Calculated properties

DFT (r2SCAN) predicts that (100) cleavage through a layer of substitutional Cr on Ti sites in cubic titanium(III) nitride [No. 225] (Cr coverage 2.79 nm⁻², i.e. 1 per 4 surface primitive cells, neutral supercell, cut at a 2.12 Å interplanar spacing, both faces Ti/N-terminated, pre-cleavage state with Cr embedded in the bulk) has a Bader charge on Cr of 1.56 e, a minimum Cr-N distance of 2.089 Å, a Cr site moment, m(Cr) of 2.33 μB and a length increase ΔL perpendicular to the sheet of 0.01 Å.
DFT (r2SCAN) predicts that (0001) cleavage through a layer of substitutional Cr on Ru sites in hexagonal elemental ruthenium [No. 194] (3.95 Cr atoms/nm² (1 per 4 primitive in-plane cells), charge-neutral supercell, cleavage plane between atomic layers 2.13 Å apart, Cr in the crystal prior to cleavage) (remark: r2SCAN probably overstates the clean faces' magnetism) has a Bader charge on Cr of 0.85 e, a minimum Cr-Ru distance of 2.631 Å and a Cr site moment, m(Cr) of 2.01 μB.
DFT (r2SCAN) gives Cr at an interstitial site in tetragonal moly disilicide [No. 139] a Bader charge on Cr of -0.59 e, a Cr site moment, m(Cr) of 0 μB, an Ω_rel of 20.9 Å^3, a minimum Cr-Si distance of 2.14 Å and a minimum Cr-Mo distance of 2.31 Å.